{"compound": "addition MoOCl4(g) + HBr(g) → Mo(OH)BrCl4(g)", "method": "ωB97X-D3(BJ)", "H-Br distance (broken bond, in the product) [Å]": 2.53, "H-Br Mayer bond order (broken bond, in the product)": 0.03, "Mo-Br distance (new bond in the product) [Å]": 2.52, "Mo-Br Mayer bond order (new bond in the product)": 1.04, "H-O distance (new bond in the product) [Å]": 0.97, "H-O Mayer bond order (new bond in the product)": 0.91}
{"compound": "reaction SiH2Cl2* → SiH2Cl* + Cl* on Si-terminated CoSi2(111) precovered with 0.7 iPr-dad per nm²", "system": "1.49 nm² cell, iPr-dad: 1,4-diisopropyl-1,4-diazabutadiene", "method": "RPBE//rev-vdW-DF2", "remark": "not checked against measurements", "reaction energy (each species adsorbed separately) [eV]": -0.61}
{"compound": "4H-silicon carbide", "system": "B on the C site paired with Cl on the C site, 4H polytype, charge -1, spin 1/2, on the hexagonal site of C and the quasi-cubic site of C, about C1 symmetry, nucleus: Si with 4 C at 1.89 to 1.90 Å and 1 Si at 2.65 Å, 2.65 Å from the atom with the most spin", "method": "DD-PBE0 on HSE06 geometries", "remark": "the isotropic part lacks core polarization", "isotropic ²⁹Si hyperfine coupling a [MHz]": -23.9, "axial ²⁹Si hyperfine coupling b (A∥ = a + 2b) [MHz]": -1.19}
{"compound": "amorphous SiO2 surface model (OH coverage = 4.1 nm⁻²)", "system": "band of the symmetric Si-O stretch of O bonded to C and Si (mixed with the symmetric Si-O stretch of O bonded to two Si; motion of the slab's own bonds; one mode per cell) at the reacting site after the step O-H* + Si(nPr)(OMe)3 → O-Si(OMe)3* + C3H8, 1.5 nm² supercell", "method": "r2SCAN+rVV10", "remark": "one small patch, and a learned potential made the glass; the product may have lower forms", "mean length of the stretching bonds [Å]": 1.625, "Cartesian force constant between the bond's two atoms (along the bond) [eV/Å²]": 26.0}
{"compound": "hydroxylated α-Al2O3(0001), with 15.3 bridging OH per nm²", "system": "band of the Mo-Cl stretch of Cl bonded to Mo (3 modes per cell) at the reacting site after the step O-H* + MoCl5 → O-MoCl4* + HCl, 1.4 nm² cell", "method": "r2SCAN+rVV10", "remark": "the product may have lower forms; less sure, as it couples to atoms that were held", "share of the named motion in the band [%]": 52}
{"compound": "a-HfO2 with each replaced O exchanged for 2 F, 7.5 per nm², starting from the bare surface", "system": "recoil ejection of HfF from the surface, single-trajectory MD, 15.19 eV recoil of the whole HfF group along the outward surface normal, 1 Hf-O and 5 Hf-F bonds to the surface, Hf 2.21 Å below the highest atom, 1.19 nm² cell, 0 K", "method": "r2SCAN molecular dynamics", "remark": "may be off, as the trajectory didn't conserve energy well; a learned potential made the glass", "gain in potential energy (at 14.75 fs) [eV]": 1.56, "gain in potential energy (at 27.58 fs) [eV]": 3.19, "gain in potential energy (at 46.87 fs) [eV]": 4.45, "gain in potential energy (at 65.16 fs) [eV]": 5.58, "gain in potential energy (at 87.57 fs) [eV]": 6.14, "gain in potential energy (at 116.18 fs) [eV]": 7.23}
{"compound": "an O vacancy with added 2 H near the interface of Al2O3 on GaN(0001)", "system": "0.8 Å into the amorphous Al2O3 from interface 1, the Ga face, (0001), of GaN against Al2O3", "method": "r2SCAN", "remark": "one site in one model; this method missed its lab check", "Ga-H bond length (charge state +2) [Å]": 1.653, "harmonic Ga-H stretch wavenumber (charge state +2) [cm-1]": 1575, "anharmonic Ga-H stretch wavenumber (charge state +2) [cm-1]": 1541, "harmonic Ga-D stretch wavenumber (charge state +2) [cm-1]": 1122, "anharmonic Ga-D stretch wavenumber (charge state +2) [cm-1]": 1104}
{"compound": "NH3* decomposition to NH2* + H* over Rh(211) in the presence of coadsorbed ethylcyclopentadienyl (EtCp) at 1.7 nm⁻²", "system": "1.78 nm² surface supercell", "method": "rev-vdW-DF2", "remark": "this method missed its lab check on clean surfaces' barriers; any barrier to entering the layer is left out", "energy of the transition state relative to the gas-phase reactant [eV]": -0.04}
{"compound": "the reaction Pt(CH3)2(CO)2* → Pt(CH2)(CH3)(CO)2* + H* on Si-terminated PtSi(011) (axes b < a < c) precovered with 17.7 Pt per nm²", "system": "1.58 nm² cell", "method": "harmonic transition-state theory on r2SCAN+rVV10//rev-vdW-DF2", "remark": "the same calculation in rev-vdW-DF2 missed its lab check on clean surfaces' barriers; an adsorbed state may be short-lived; it may split as it lands; the surface itself rearranges; only an estimate, as no saddle converged; may be too fast, as any rise to the separated fragments isn't counted", "log10 of the forward rate constant in s⁻¹ (200 °C)": 9.0, "log10 of the forward rate constant in s⁻¹ (300 °C)": 9.6, "log10 of the forward rate constant in s⁻¹ (400 °C)": 10.0}
{"compound": "bare hexagonal La2O3(0001) surface", "system": "S atom (in F4S; bonded to 4 F) of reacted SF6 (split into F4S (on La) and 2 × F (on La)), θ = 0.83 nm⁻²", "method": "r2SCAN on r2SCAN+rVV10 geometries", "remark": "other products may be lower; a little less sure, as it converged slowly", "Bader charge of S (with the core hole, counting its charge) [e]": 2.05, "adsorbate's gain of Bader electrons with the core hole (which overstates the charge transfer)": 0.44}
{"compound": "aqueous conversion of [Sc(C2HO4)(H2O)5]²⁺ (capped trigonal prismatic, singlet, ligand bound by 2 carboxyl O, protonated at carboxyl O) to [Sc(C2HO4)(H2O)6]²⁺ (square antiprismatic, singlet, ligand bound by 2 carboxyl O, protonated at carboxyl O)", "system": "balanced by liquid water; ligand, in any protonation state: oxalate", "method": "ωB97M-V/SMD//B3LYP-D4 with 12 explicit outer waters and a learned potential's vibrations", "remark": "not checked against measurements; unsure by about 10 kJ/mol", "standard Gibbs energy change at 25 °C [kJ/mol]": 2.0}
{"compound": "O vacancy near the interface of HfO2/SiO2 on Si(001) (model 2)", "system": "3.7 Å deep in a-HfO2, measured from interface 3, the 2nd SiO2/HfO2 interface, 3-fold Hf-coordinated site", "method": "HSE06", "remark": "one site in one model; one charge is only metastable; a lower structure may be missing; this method missed its lab check", "transition level above valence band of Si (+2/+1) [eV]": 1.19, "transition level below conduction band of Si (+2/+1) [eV]": -0.06, "transition level above valence band of amorphous HfO2 (+2/+1) [eV]": 4.20, "transition level below conduction band of amorphous HfO2 (+2/+1) [eV]": 1.35, "transition level above valence band of amorphous SiO2 (+2/+1) [eV]": 4.77, "transition level below conduction band of amorphous SiO2 (+2/+1) [eV]": 2.70}
{"compound": "MoCp(CO)2(NO) adsorbed on Mo(321) precovered with 10.8 NH per nm²", "system": "1.67 nm² cell", "method": "RPBE//rev-vdW-DF2", "remark": "the same calculation in rev-vdW-DF2 missed its lab check on clean surfaces; the surface itself rearranges; an adsorbed state may be short-lived; it may split as it lands", "adsorption energy (negative if bound) [eV]": 0.05}
{"compound": "surface reaction ZrF4* + SiH3* → ZrF3* + SiH3F* on the Si-terminated ZrSi2(021) surface (axes c < a < b)", "method": "harmonic transition-state theory on r2SCAN+rVV10//rev-vdW-DF2", "remark": "the same calculation in rev-vdW-DF2 missed its lab check on barriers; the saddle is only one stage's, and another may be higher; DFT didn't follow the whole path", "log10 of the forward rate constant in s⁻¹ (200 °C, per site at unit coverages)": -1.3, "log10 of the forward rate constant in s⁻¹ (300 °C, per site at unit coverages)": 1.3, "log10 of the forward rate constant in s⁻¹ (400 °C, per site at unit coverages)": 3.1, "log10 of the backward rate constant in s⁻¹ (300 °C, per site at unit coverages)": 8.8}
{"compound": "gaseous VCl3(OtBu)", "system": "name: (tert-butoxo)trichlorovanadium", "method": "ωB97X-D3(BJ)", "shortest V-Cl distance (center to ligand) [Å]": 2.140, "longest V-Cl distance (center to ligand) [Å]": 2.158, "V-O distance [Å]": 1.687, "smallest Cl-V-Cl angle [degrees]": 105, "largest Cl-V-Cl angle [degrees]": 110, "smallest Cl-V-O angle [degrees]": 106}
{"compound": "β-Si3N4(0001) with 6.0 NH2 and 6.0 NH per nm²", "system": "reaction N-H* + Sb(OEt)3 → N-Sb(OEt)2* + EtOH (first ligand exchange), 1.50 nm² cell", "method": "r2SCAN+rVV10", "remark": "not checked against measurements", "adsorption energy before reaction (negative if bound) [eV]": -1.01, "reaction energy (from the separated reactants to the separated products) [eV]": -0.27, "reaction energy (from the separated reactants to the adsorbed products, before desorption) [eV]": -0.87, "desorption energy of the gaseous product [eV]": 0.60}